DFT results

DFT (r2SCAN) predicts that an O atom (of a hydroxyl; neighbours Zn at 1.97 Å (which has 4 O), In at 2.16 Å (3 O), In at 2.55 Å (6 O); H at 0.968 Å; 0.97 Å from the defect) at interstitial H (charge -1; as a hydroxyl; nearest metals Zn at 2.4 Å, In at 2.6 Å, In at 3.0 Å, Ga at 3.2 Å and Ga at 3.2 Å) in low-density a-InGaZnO4 model with ρ = 5.24 g·cm⁻³ (remark: not checked against measurements; a learned potential made the glass; metals trap two of the electrons, and in HSE06 such forms are almost never as stable as charge +1; includes a lasting rearrangement of the glass; without the cell's charged background, about 0.2 eV higher per unit of positive charge; with the core hole its sign may differ) has an initial-state chemical shift of the O 1s binding energy from its mean in the defect-free film of 0.98 eV and a defect-induced initial-state shift in the O 1s binding energy of the same atom of 1.59 eV.
harmonic transition-state theory on r²SCAN+rVV10//rev-vdW-DF2 predicts that the reaction SiH3SiH2SiH2* → SiH3SiH2* + SiH2* on Si-terminated PtSi(011) (axes b < a < c) (remark: the same calculation in rev-vdW-DF2 missed its lab check on barriers) has a lg(k_fwd/s⁻¹) at 200 °C of 5.5, a lg(k_fwd/s⁻¹) at 300 °C of 6.7, a lg(k_fwd/s⁻¹) at 400 °C of 7.6 and a log10 of the site-normalized backward rate constant in s⁻¹ at unit coverages, 300 °C of 2.1.
transition-state theory on optB88-vdW//r²SCAN+rVV10 gives the reaction [C2H3O2]* + Hf(NO3)4 → NO3* + [C2H3O2]Hf(NO3)3 at a full inhibitor layer of acetic acid (bound by AcOH + OH* → C2H3O2* + H2O; 3.4 per nm²) on non-crystalline SiO2 with 4.1 surface OH groups per square nanometer (at a gas pressure of 10 Pa, in a 1.45 nm² simulation cell) (remark: not checked against measurements; an unconfirmed saddle; one patch of a glass that a learned potential made; the slab has a lower form; with estimated vibrations) a base-10 logarithm of the unimolecular rate constant from the adsorbed state in s⁻¹ at 250 °C of -4.1.
ωB97M(2)//PBE0-D3(BJ) gives the gas-phase reaction Sc(NiPr2)3 → ScH(NiPr2)2 + iPrN=CMe2 (remark: not checked against measurements; the saddle lies below the separated products) a ΔH‡_298K for a single step of 89.6 kJ mol⁻¹.
PBEsol on r²SCAN geometries gives interstitial W in ZrB2 (P6/mmm) (remark: not checked against measurements; may not be converged with the cell's size; it pushes an atom of B off its site) a heat of solution of W from bulk tungsten of 12.79 eV.
DFT (r2SCAN) predicts that the 30° Shockley partial dislocation in boron nitride (F-43m, no. 216) (Burgers vector b = 1/6⟨112⟩, ξ = ⟨110⟩, glide on (111), lowest-energy core configuration among those tried, dipole supercell, d_core–core = 12 Å) (remark: not checked against measurements) has a minimum Voronoi atomic volume deviation from the bulk value in the N dislocation core of -3.4 % and a maximum Voronoi volumetric strain of an atom at the N core, relative to bulk of 14.1 %.
HSE06 on r²SCAN geometries gives an O atom (bonded to 1 In and 3 Zn at 1.95 to 2.14 Å) in amorphous indium-zinc oxide (1:1 In:Zn) (pristine, quenched model 2) (remark: such values missed their lab check; a learned potential made the glass) an oxygen-17 quadrupolar coupling C_Q of -1.81 MHz.
optB86b-vdW on r²SCAN geometries gives Cu solute in molybdenum mononitride (Pnma, no. 62) (element-rich limits at μ_i = μ_i(pure element) or where a vacancy formation energy reaches zero, other compounds neglected) (remark: not checked against measurements; the perfect host can distort, which makes this less sure; this route is in doubt) an equilibrium activation energy for diffusion by the interstitial mechanism, relative to its most stable site (Mo-rich limit) of 6.06 eV and an equilibrium activation energy for diffusion by the interstitial mechanism, relative to its most stable site (N-rich limit) of 7.14 eV.
hybrid DFT (HSE06) predicts that a vacant O site near the interface of (001)-oriented monoclinic HfO2 on amorphous SiO2 (0.6 Å into the amorphous SiO2 from interface 1, total charge 0, reaction: the O vacancy + H2 → 2 H on its cations) (remark: one path at one site in one model; not checked against measurements) has an initial-state energy, E_IS, with the lone neutral site and H2 in the gas phase as the energy zero of 1.77 eV and an energy of the reaction-path end point relative to the neutral site and H2 at infinite separation of 0.26 eV.
HSE06 on r²SCAN+rVV10 geometries predicts that AlN:La (layered hexagonal, planarity enforced, 16.7% of cation sites, adjacent (0001) planes filled sequentially) (no external stress, supercell composition Al40La8N48) (remark: not checked against measurements) has a ΔE_v relative to wurtzite (anion alignment) of 1.37 eV and a CBM relative to wurtzite CBM (aligned at the anions) of 0.32 eV.
HSE06 ΔSCF gives a Hf atom (bonded to 6 O at 2.11 to 2.34 Å; 2.0 Å from the defect's centre; 4.0 Å into the orthorhombic Hf0.5Zr0.5O2 from the interface) at an O vacancy (charge 0; 3.0 Å into the orthorhombic Hf0.5Zr0.5O2 from the interface) in a stack of o-Hf0.5Zr0.5O2(100) on a-SiO2 (remark: atoms' shifts narrowly missed their lab check; one small model of the interface; the alloy is an ordered stand-in; the frozen core made Hf's shifts 21% too large in test molecules) a ΔE_B(Hf 4f) relative to the same atom in the defect-free system of -0.57 eV.
HISS predicts that a fluorine-on-carbon substitution paired with a silicon monovacancy in 4H-silicon carbide (P63mc, no. 186) (hexagonal (h) Si site and quasicubic (k) C site, spin moment 2 μB (q = +1) and 1 μB (q = 0), metastable at q = 0) has a total mass-weighted distortion ΔQ (+1/0) of 0.89 amu^½ Å and a maximum ionic displacement between the +1 and 0 charge states of 0.07 angstrom.
r²SCAN-D4//ωB97X-D3(BJ) predicts that the fragmentation of gaseous InO(OH) into InO and OH⁻ upon electron capture (remark: not checked against measurements) has a thermodynamic threshold (T = 0 K) of 1.41 eV.
PBEsol on HSE06 geometries gives a Si dangling bond (backed by two Si and one O) (charge -1; 0.2 Å into the Si from the Si/SiO2 interface at the channel's upper face; nearest its centre are Si at 0.0 Å, O at 1.7 Å and Si at 2.4 Å) in a stack of HfO2/SiO2 on Si(001) (model 2) (remark: atoms' shifts narrowly missed their lab check; one small model of the interface) an initial-state Si 2p XPS shift produced by the defect at a single atomic site 0.0 Å from its center of -1.11 eV, an initial-state O 1s XPS shift produced by the defect at a single atomic site 1.7 Å from its center of -0.73 eV, a defect-induced initial-state Si 2p binding-energy shift averaged over 2 atoms 2.4 Å from the defect center of -0.51 eV, an initial-state Si 2p XPS shift produced by the defect at a single atomic site 3.3 Å from its center of -0.40 eV, an initial-state O 1s XPS shift produced by the defect at a single atomic site 3.7 Å from its center of -0.25 eV and an initial-state Si 2p XPS shift produced by the defect at a single atomic site 3.7 Å from its center of -0.34 eV.
LAK on r²SCAN geometries gives an O atom (bonded to 4 Zn; 3.68 Å from the defect) at an O vacancy (charge 0; the missing O was bonded to 1 In and 4 Zn; nearest metals Zn at 1.7 Å, Zn at 1.7 Å, In at 2.3 Å, Zn at 2.3 Å and Zn at 2.4 Å) in amorphous indium-zinc oxide (1:5 In:Zn) (remark: such values missed their lab check; a learned potential made the glass; it may ionize in a larger cell) an oxygen-17 quadrupolar coupling C_Q of 3.26 MHz.
transition-state theory on optB88-vdW//r²SCAN+rVV10 predicts that bis(tert-butylimido)bis(dimethylamido)molybdenum adsorbed on a full inhibitor layer of trimethoxy(propyl)silane (bound by Si(nPr)(OMe)3 → SiC5H13O2* + CH2O* + ½ H2; 2.0 per nm²) on clean molybdenum (110) surface (at a gas pressure of 10 Pa, in a 1.54 nm² simulation cell) (remark: not checked against measurements; with estimated vibrations) has a log10 θ_eq of the intact molecule at 250 °C, neglecting reactions of -5.6.
ωB97M-V/C-PCM//B3LYP-D4 gives F⁻-induced Si–O bond scission in the SiO2 model cluster Si(OH)F2-OSi(OH)3 in water (3 additional explicit water molecules, 1 M etchant, associative mechanism) (remark: this method missed its lab check; the change with temperature is unreliable) a decadic logarithm of the Eyring–Polanyi rate per bond in s⁻¹ at 80 °C with etchant at 1 mol dm⁻³ of 1.0.
ωB97M-V/C-PCM//B3LYP-D4 gives the aqueous oxidation of the Si-Si bond of SiH3-SiH3 (a cluster model of silicon) by H2O2 with NH3 (nonconcerted oxidation, 3 additional explicit H₂O, 1 M preformed etchant complex) (remark: this method missed its lab check) a ΔG of the reactant complex vs. separated reactants (25 °C) of 37.2 kJ mol⁻¹, a G_rel of the 1st TS (forming Si–O bond, 25 °C, zero at separated reactants) of 61.9 kJ mol⁻¹, a G(adduct intermediate) − G(separated reactants) at 25 °C of 58.5 kJ mol⁻¹, a ΔG(TS2) vs. separated reactants (Si–O forming, Si–Si and O–O breaking, 25 °C) of 87.3 kJ mol⁻¹ and a relative free energy of the product complex (PC) at 25 °C, with the sum of the isolated reactants set to zero of -473.5 kJ mol⁻¹.
r²SCAN+rVV10 predicts that HBr adsorption on the pristine TiN(111) slab with Ti termination (adsorbed without dissociation, 1.08/nm²) (remark: the slab's magnetism is unchecked; the slab's magnetism is probably much exaggerated; at best metastable, as a reacted form is lower in r2SCAN+rVV10) has a surface distortion energy of 0.02 eV, a molecular deformation energy on adsorption of 0.03 eV, an interaction energy (E_int) of the distorted fragments, adsorbate and surface of -0.55 eV, a nonlocal dispersion contribution to the adsorption energy of -0.18 eV, a ΔE_ZPE on adsorption of 0.01 eV and a highest adsorbate harmonic frequency of 2109 cm⁻¹.
LAK on r²SCAN geometries predicts that an O atom (bonded to 2 Ga and 1 Zn; 3.74 Å from the defect) at interstitial H (charge -1; as H on metal; nearest metals In at 1.9 Å, In at 2.0 Å, In at 2.7 Å, Zn at 2.9 Å and In at 3.2 Å) in a-InGaZnO (In:Ga:Zn = 3:1:1) (remark: such values missed their lab check; a learned potential made the glass; usually not the lowest form at this charge; includes a lasting rearrangement of the glass) has an oxygen-17 quadrupolar coupling C_Q of 3.98 MHz.
rev-vdW-DF2 predicts that the band of the N-H stretch of weakly hydrogen-bonded NH2 bonded to Hf and Si (the higher in wavenumber of 2 such; one mode per cell) at the reacting site after the step N-HfCl3* + NH3 → N-HfCl2(NH2)* + HCl (earlier: HfCl4 binds at N-H and loses Cl as HCl) on (0001)-oriented β-Si3N4 with 6.0 NH2 and 6.0 NH surface species per nm² (computational cell 1.5 nm² in area) (remark: not checked against measurements; the product may have lower forms) has an infrared intensity I_⊥ (per cell, field perpendicular to the surface plane) of 10 km/mol.
r²SCAN+rVV10//rev-vdW-DF2 predicts that the reaction C2H4* → 2 CH2* on Ru(0001) (remark: not checked against measurements) has a reaction energy with each species adsorbed separately of -0.16 eV.
PBE0-D4//rev-vdW-DF2 predicts that the reaction Ga2I6(cr) = Ga2I6(g) (molecular solid, P21/c, 2 f.u. per primitive cell) (remark: the same calculation in rev-vdW-DF2 missed its lab check on differences between like compounds) has a magnitude of the static lattice energy (vibrations neglected) of 158.6 kJ mol⁻¹, a latent heat of sublimation at 298 K of 153.6 kJ mol⁻¹ and a DFT-D4 dispersion term in the electronic sublimation energy of 166.3 kJ mol⁻¹.
PBEsol ΔSCF on r²SCAN+rVV10 geometries gives a C atom (in CHF2; bonded to H and 2 F, and to N of the surface) of reacted CF2 (turned into CHF2 (with H from the slab, on N)) on AlN(0001) with 75% NH2 and 25% NH3 on the top-layer Al sites (at a coverage of 1.00/nm²) (remark: not checked against measurements; the slab has an unscreened polarization field; other products may be lower) a carbon 1s core-electron binding energy shift (ΔCEBE) from C bonded to 2 F in gaseous CF2 of -4.56 eV.
r²SCAN on r²SCAN+rVV10 geometries predicts that one triplet O2 molecule in amorphous Si46N32C26H28 (SiCN:H, [H] = 21 at.%) (lowest-energy site in one cell, centered 2.18 Å from the nearest atom of the pristine glass, shortest contact O–H 2.04 Å) (remark: not checked against measurements; the glass is a bond-switching model; the search can miss sites where the gas takes an electron or reacts; for the intact gas, which may also react with the glass; the gas is partly an ion, which semilocal DFT favours; some of the gas's spin passes to the glass; another electronic state may be lower) has a dissolution energy (referenced to the free gas, negative if favorable) of -0.29 eV.
r²SCAN molecular dynamics gives one impact of a neutral 8 eV He atom on clean (100) surface of tungsten (projectile launched perpendicular to the surface, aimed to miss top-layer tungsten by 0.70 Å and tungsten 1.5 Å deep by 1.57 Å, 0 K substrate, depths taken from the highest host atom, negative above it) (remark: one trajectory, not a mean) a change in potential energy ΔU at t = 96.1 fs of 0.23 eV.
hybrid DFT (HSE06) predicts that Li3Au (Fm-3m, no. 225) (r2SCAN lattice parameters and atomic positions) (remark: the lattice has imaginary phonons at 295 K in one or more functionals) has a Sharvin conductance per unit area through the (001) plane of 0.650 ×10¹⁵ S/m², a Sharvin conductance per unit area through the (110) plane of 0.590 ×10¹⁵ S/m² and a Sharvin conductance per unit area through the (111) plane of 0.630 ×10¹⁵ S/m².
DD-PBE0 predicts that O-vacancy defect in amorphous Ga2O3 (averaged across sites) (remark: a learned potential made the glass; not checked against measurements) has an E_c − ε(2+/0) of 1.10 eV, a thermodynamic transition level ε(+2/0) measured downwards from the CBM, after any downhill hop in each charge state of 0.90 eV and a trap depth of ε(+2/0) below the CBM, no hop between the two charge states of 1.27 eV.
rev-vdW-DF2//r²SCAN+rVV10 gives the reaction O(surface) + 2 HF(g) → 2 F(surface) + H2O(g) on F-substituted α-MoO3(010) (initially bare, 3.1 O replaced per nm², 2 F per replaced O) (periodic surface cell, 1.29 nm² in area) (remark: not checked against measurements; a rebuilt layer, which a real surface needn't reach; the slab may be too thin) a ΔE_r averaged over coverage from 0 to this value of -0.31 eV and an average ΔE of reaction over the coverage range from 1.5 per nm² to the present coverage of -0.42 eV.
DD-PBE0 gives a peroxide defect formed by hole self-trapping (charge state +2) in amorphous In-Ga-Zn-O (In:Ga:Zn = 2:3:1) (localized within a few Å of an O site at the valence band maximum, originally coordinated by Ga, Zn and In at 1.86, 1.88 and 2.06 Å, respectively) (remark: a learned potential made the glass; not checked against measurements, and a related check on crystals missed; a single hole may be bound too weakly; one site in one model; includes a lasting rearrangement of the glass; a lower form of another sort isn't counted) an effective U parameter (correlation energy) of -0.47 eV.
r²SCAN+SOC predicts that L12 MgAg3 (Pm-3m) (r2SCAN structure) has a ρ₀λ product (constant mean free path approximation) of 8.62 ×10⁻¹⁶ Ω m².
PBE0-D3(BJ)/SMD//B3LYP-D4 with no outer waters predicts that the aqueous conversion of [TiO(SO4)(H2O)4] (distorted octahedral, singlet, ligand bound by 1 sulfuryl O) to [Ti(SO4)(OH)2(H2O)2] (octahedral, singlet, ligand bound by 2 sulfuryl O) (balanced by liquid water; ligand, in any protonation state: sulfate) (remark: not checked against measurements) has a standard Gibbs free energy change at 25 °C of -5.6 kJ mol⁻¹.